bilayer of HfSSe (S-Hf-Se from the bottom) in AbC CaB stacking, bottom-up stacking notation, uppercase anions; r2SCAN+rVV10 (remark: not checked against measurements); relative stacking energy (AbC AbC taken as zero) 76.38 meV per unit cell; interlayer spacing d (between the facing atomic planes) 3.668 Å; potential step ΔV (upper minus lower vacuum) -107.9 mV
MgCl$_{2}$ on HfS$_{2}$, parallel, AbC CaB stacking, bottom-up stacking notation, uppercase anions, strained into a commensurate 1×1 cell; optB86b-vdW (remark: not checked against measurements); relative stacking energy (AbC AbC taken as zero) 57.62 meV per unit cell; interlayer spacing d (between the facing atomic planes) 3.583 Å; potential step ΔV (upper minus lower vacuum) 104.0 mV
bilayer of BiTeCl (Te-Bi-Cl from the bottom) in AbC BcA stacking, bottom-up stacking notation, uppercase anions; HSE06-D3(BJ) on r2SCAN+rVV10 geometries (remark: not checked against measurements; sensitive to the layer spacing, which this method didn't relax); relative stacking energy (AbC AbC taken as zero) 9.94 meV per unit cell
ZrSSe/ZrSe$_{2}$ van der Waals bilayer in AbC BcA stacking, upper ZrSSe layer with S facing ZrSe$_{2}$, Se facing vacuum and Zr in between, bottom-up stacking notation, uppercase anions, strained into a commensurate 1×1 cell; LDA (remark: not checked against measurements; rough, as the gap is nearly or fully closed); relative stacking energy (AbC AbC taken as zero) 44.74 meV per unit cell; interlayer spacing d (between the facing atomic planes) 2.993 Å; potential step ΔV (upper minus lower vacuum) -147.0 mV; frequency of the shearing vibration between rigid layers 7.3 cm^-1; wavenumber of the rigid-layer breathing mode 32.9 cm^-1
CdI$_{2}$-type bilayer ZnI$_{2}$, parallel layers, stacking AbC BcA, bottom-up stacking notation, uppercase anions; rev-vdW-DF2 (remark: not checked against measurements; sensitive to the choice of valence shells); relative stacking energy (AbC AbC taken as zero) 5.88 meV per unit cell; interlayer spacing d (between the facing atomic planes) 3.521 Å
ZrSSe/ZrS$_{2}$ van der Waals bilayer in AbC BcA stacking, upper ZrSSe layer with S facing ZrS$_{2}$, Se facing vacuum and Zr in between, bottom-up stacking notation, uppercase anions, strained into a commensurate 1×1 cell; rev-vdW-DF2 (remark: not checked against measurements; sensitive to the choice of valence shells); relative stacking energy (AbC AbC taken as zero) 29.09 meV per unit cell; interlayer spacing d (between the facing atomic planes) 3.064 Å
parallel bilayer of CdI2-type ZnBr2 in AbC CaB stacking, bottom-up stacking notation, uppercase anions; optB86b-vdW (remark: not checked against measurements; sensitive to the choice of valence shells); relative stacking energy (AbC AbC taken as zero) 57.10 meV per unit cell; interlayer spacing d (between the facing atomic planes) 3.797 Å
parallel bilayer of MgBr2 with its upper layer shifted 5/6 of the cell's long diagonal from AbC CaB stacking, sites lettered from the bottom, anions upper-case, AbC AbC at 1/3; r2SCAN+rVV10 (remark: not checked against measurements); relative stacking energy (AbC AbC taken as zero) 32.72 meV per unit cell; interlayer spacing d (between the facing atomic planes) 3.642 Å
AbC CaB-derived SnSSe/SnSe$_{2}$ bilayer with the upper SnSSe layer translated by 5/12 of the long diagonal, Se-Sn-S from the bottom, bottom-up stacking notation with anions in capitals, lattice-matched by strain, the AbC AbC registry lies at 1/3; r2SCAN+rVV10 (remark: not checked against measurements); relative stacking energy (AbC AbC taken as zero) 10.98 meV per unit cell; interlayer spacing d (between the facing atomic planes) 3.226 Å; potential step ΔV (upper minus lower vacuum) -300.6 mV
SnSSe/SnS$_{2}$ van der Waals bilayer in AbC BcA stacking, upper SnSSe layer with Se facing SnS$_{2}$, S facing vacuum and Sn in between, bottom-up stacking notation, uppercase anions, strained into a commensurate 1×1 cell; HSE06-D3(BJ) on r2SCAN+rVV10 geometries (remark: not checked against measurements; sensitive to the layer spacing, which this method didn't relax); relative stacking energy (AbC AbC taken as zero) 16.61 meV per unit cell
a bilayer of PtSSe (S-Pt-Se from the bottom) on PtS2 in AbC BcA stacking, sites lettered from the bottom, anions in capitals, strained to a common lattice; HSE06-D3(BJ) on r2SCAN+rVV10 geometries (remark: not checked against measurements; sensitive to the layer spacing, which this method didn't relax); relative stacking energy (AbC AbC taken as zero) 80.82 meV per unit cell
van der Waals homobilayer of CdBr$_{2}$ (twist angle θ = 0°, AbC BcA stacking), bottom-up stacking notation, uppercase anions; LDA (remark: not checked against measurements); relative stacking energy (AbC AbC taken as zero) 1.90 meV per unit cell; interlayer spacing d (between the facing atomic planes) 3.042 Å; frequency of the shearing vibration between rigid layers 13.1 cm^-1; wavenumber of the rigid-layer breathing mode 26.9 cm^-1
parallel bilayer of MgCl2 in AbC CaB stacking, bottom-up stacking notation, uppercase anions; optB86b-vdW (remark: not checked against measurements); relative stacking energy (AbC AbC taken as zero) 49.52 meV per unit cell; interlayer spacing d (between the facing atomic planes) 3.600 Å
PtSSe/SnS$_{2}$ heterobilayer (top/bottom) in AbC/CaB stacking, upper layer Se-Pt-S bottom to top, bottom-up stacking notation, uppercase anions, strained into a commensurate 1×1 cell; r2SCAN+rVV10 (remark: not checked against measurements); relative stacking energy (AbC AbC taken as zero) 73.59 meV per unit cell; interlayer spacing d (between the facing atomic planes) 3.813 Å; potential step ΔV (upper minus lower vacuum) -778.9 mV
HfSSe/ZrS$_{2}$ van der Waals bilayer in AbC BcA stacking, upper HfSSe layer with Se facing ZrS$_{2}$, S facing vacuum and Hf in between, bottom-up stacking notation, uppercase anions, strained into a commensurate 1×1 cell; HSE06-D3(BJ) on r2SCAN+rVV10 geometries (remark: not checked against measurements; sensitive to the layer spacing, which this method didn't relax); relative stacking energy (AbC AbC taken as zero) 35.70 meV per unit cell
bilayer of BiTeI (I-Bi-Te from the bottom) on BiTeI (Te-Bi-I from the bottom) in AbC CaB stacking, bottom-up stacking notation, uppercase anions; r2SCAN+rVV10 (remark: not checked against measurements); relative stacking energy (AbC AbC taken as zero) 77.13 meV per unit cell; interlayer spacing d (between the facing atomic planes) 4.068 Å